Calculated properties

1. gaseous Sc(MeCp)⁻, anion of: (methylcyclopentadienyl)scandium: ωB97M-V//ωB97X-D3(BJ) ground-state multiplicity 2
2. α-cristobalite SiO₂(101) with 4.9 Q³ silanols/nm², C atom (in C4H12NO3Si; bonded to 3 H and N; one of 2 alike) of the adsorbed product of the step O-SiMe2(NMe2)* + O3 → O-SiMe(NMe2)(CH2-OOOH)* (earlier: SiMe2(NMe2)2 binds at O-H and loses NMe2 as HNMe2), coverage 0.61 per nm²: r2SCAN ΔSCF on r2SCAN+rVV10 geometries (remark: its lab check passed, but had no case like this; the product may have lower forms) C 1s XPS peak position on a binding-energy scale zeroed at the adsorbate-free surface's vacuum level and calibrated with one measured line 291.19 eV
3. the reaction CH3C(C)NC(CH3)NC(CH2)CH2* → CH3C(N)NC(CH2)CH2* + CH3CC* on Cu(111): harmonic transition-state theory on rev-vdW-DF2 (remark: this method missed its lab check on barriers) log10 of the forward rate constant in s⁻¹ at 200 °C 3.2, log10 of the forward rate constant in s⁻¹ at 300 °C 5.0, log10 of the forward rate constant in s⁻¹ at 400 °C 6.3, 300 °C reverse rate constant per site at unit coverages, log10(k/s⁻¹) 4.4
4. IGZO (P2/m), Ag atom occupying a Ga lattice site (Ag_{Ga}), Ga and Zn ordered in rows, charge -1, spin 1/2, about Cs symmetry, nucleus: O with 1 Ga at 1.90 Å, 2 Zn at 2.02 Å and 1 Ag at 2.15 Å, 2.15 Å from the atom with the most spin: DD-PBE0 on HSE06 geometries isotropic hyperfine interaction with the oxygen-17 nucleus -55.4 MHz, oxygen-17 anisotropic hyperfine constant b, defined by A∥ = a + 2b -28.6 MHz, site spin magnetisation (Voronoi-cell integration) 0.168 electrons